Q: What does r2SCAN give for an O atom (bonded to 2 In and 2 Zn; 2.87 Å from the defect) at an O vacancy holding one H (charge +1; as H on metal; the missing O was bonded to 2 In and 1 Zn; nearest metals In at 2.0 Å, In at 2.1 Å, Zn at 2.2 Å, Zn at 3.1 Å and Ga at 3.2 Å) in InGaZnO₄ in a low-density amorphous state at 5.24 g/cm³ (remark: not checked against measurements; a learned potential made the glass; without the cell's charged background, about 0.2 eV higher per unit of positive charge; with the core hole its sign may differ)?
A: The initial-state O 1s binding-energy shift (relative to its element's mean in the defect-free film) is -0.05 eV and the initial-state O 1s binding-energy shift (relative to the same atom without the defect) is 0.24 eV.